Simulation summary

According to transition-state theory on optB88-vdW//r2SCAN+rVV10 (no better than guessing on published processes), the initial uptake of bis(ethylcyclopentadienyl)ruthenium after the inhibitor HCOOH (100 Pa; a full layer wherever it stays) on clean TiN(100) vs. amorphous Si3N4 (4.3 NH2/nm², 4.3 NH/nm²) (precursor pressure of 10 Pa) (remark: r2SCAN+rVV10 missed its lab check on sticking probabilities; first steps on ideal surfaces, not a film's selectivity; one patch of a glass that a learned potential made; the slab has a lower form; this approach missed its lab check on selectivity; uptake on TiN(100) may be too low) has a log10 of the uptake rate on TiN(100) over that on Si3N4 (250 °C) of -13.3 and a log10 of the uptake rate on TiN(100) over that on Si3N4 (350 °C) of -11.1.